formula; symmetry; functional; ΔE_f [eV per atom]
tetragonal YBiAl2O6; I-42m; MACE-MPA-0+D3(BJ) (machine-learned potential); -2.92